Q: What does revTPSS give for SrPbZrRuO6 in I-4?
A: The magnetic moment is 0.20 μB per atom.

Q: What does WC give for a film, in (110) orientation, of FePt (about 8 Å thick)?
A: The magnetic moment is 1.68 μB per atom.

In the lab, MnGe (P213) shows a saturation moment per atom of 0.95 μB (B20, in a saturating field, 5 K, approximate; field-induced technical saturation above about 13 T, helimagnet, magnetization curves).
Task: estimate the LDA result for B20 MnGe.
Answer: magnetic moment 0.53 μB per atom

Task: estimate the GGA-PBE result for the (110) surface of cubic Fe2RuPb in Fm-3m (4.3 Å film).
Answer: magnetic moment 1.50 μB per atom

Task: estimate the GGA-PBEsol result for the (110) surface of CsCl-type CoFe (7.9 Å film).
Answer: magnetic moment 2.22 μB per atom

Task: estimate the GGA-PBEsol result for a film, in (110) orientation, of Fe3Ni2 (about 8 Å thick ({321} on the underlying cubic axes), with Mn for the outermost Fe).
Answer: magnetic moment 2.09 μB per atom

Task: estimate the GGA-PBE result for the (0001) surface of trigonal Fe2PtNi9 in P-3m1 (12.4 Å film).
Answer: magnetic moment 0.99 μB per atom

Q: What does GGA-PBE give for MnCrGe2 in Fm-3m?
A: The magnetic moment is 0.71 μB per atom.

Task: estimate the GGA-PBEsol result for cubic Mn2IrGe in F-43m.
Answer: magnetic moment 0.75 μB per atom

Task: estimate the WC result for a (001) film of Fe (about 13 Å thick, with Ta for the outermost Fe).
Answer: magnetic moment 1.71 μB per atom

Task: estimate the LDA result for CsVF4 in P-62m.
Answer: magnetic moment 0.33 μB per atom

Q: What does GGA-PBE give for the (001) surface of orthorhombic MnP (8.8 Å film)?
A: The magnetic moment is 0.90 μB per atom.

Q: What does LDA give for the (111) surface of L12 Fe3Ge (8.3 Å film)?
A: The magnetic moment is 1.70 μB per atom.

Q: What does PW91 give for a 2D form of CrCl3?
A: The magnetic moment is 0.75 μB per atom.

Q: What does WC give for rhombohedral EuMnO2 in R-3m (remark: not the ground state; doubtful)?
A: The magnetic moment is 0.50 μB per atom.

Task: estimate the r²SCAN result for the (110) surface of fct CoPt (3.8 Å film).
Answer: magnetic moment 1.33 μB per atom